Calculated properties

## vacuum-separated HfO$_{2}$ (011) slab containing 8 cation planes and constructed from the non-centrosymmetric orthorhombic structure (space group Pca2_1), polar axis c, with 1 × (O²⁻ added on the positive face and O²⁻ taken off on the negative face) per 37 Å² cell
LDA on r2SCAN+rVV10 geometries results
remark: not checked against measurements; includes the effect of the field from its faces' net charge; it may have no barrier to the lower form; only metastable
surface excess energy per unit area relative to the parent crystal, averaged over both sides: 2.013 J m-2
energy with respect to the bulk monoclinic (P21/c) phase: 631.8 meV per cation

## c-ZrO$_{2}$ (110) slab in vacuum (Fm-3m, 8 cation layers), no adsorbates
r2SCAN on r2SCAN+rVV10 geometries results
remark: not checked against measurements; the film left that phase as it relaxed, and what it became depends on the search
surface excess energy per unit area relative to the parent crystal, averaged over both sides: 1.273 J m-2
energy with respect to the bulk monoclinic (P21/c) phase: 530.0 meV per cation
absolute value of the vacuum-level discontinuity across the film: 0.00 eV

## vacuum-separated Hf$_{0.5}$Zr$_{0.5}$O$_{2}$ (001) slab containing 8 cation planes and constructed from the non-centrosymmetric orthorhombic structure (space group Pca2_1), polar c axis, alternating Hf and Zr planes, 2 O per 26 Å² cell on each surface replaced by 2 F apiece, surfaces labeled by the as-cut polarization
PBEsol on r2SCAN+rVV10 geometries results
remark: not checked against measurements; the film left that phase as it relaxed, and what it became depends on the search
area-normalized excess energy ΔE/2A (average of both faces, relative to the crystal and free HF and H$_{2}$O at 0 K): -1.412 J m-2
excess energy over the bulk monoclinic (P21/c) polymorph and free HF and H$_{2}$O molecules at 0 K: -235.5 meV per cation
vacuum level offset ΔE$_{vac}$ (positive polar face minus negative polar face): 0.00 eV